Within r2SCAN+D4, CuInSiS4 (I-4) (biaxially strained by +0.5% in the (001) plane) is found to have a volume of 21.5 Å³/atom.